isolated neutral Br–Ba atom pair, ΔE = E_pair − ΣE_atom, lowest electronic state identified / scalar-relativistic MP2 (remark: not checked against measurements) / E_int at R = 0.4 Å 5283.6 eV / E_int at R = 0.45 Å 3747.3 eV / E_int at R = 0.5 Å 2756.6 eV / E_int at R = 0.6 Å 1601.8 eV / E_int at R = 0.8 Å 585.2 eV / E_int at R = 0.9 Å 373.0 eV
isolated neutral Cu–Rh atom pair, ΔE = E_pair − ΣE_atom, lowest electronic state identified / scalar-relativistic LDA (remark: not checked against measurements) / E_int at R = 0.7 Å 572.1 eV / E_int at R = 0.8 Å 332.0 eV / E_int at R = 0.9 Å 200.6 eV / E_int at R = 1 Å 122.8 eV / E_int at R = 1.1 Å 74.89 eV / E_int at R = 1.2 Å 45.13 eV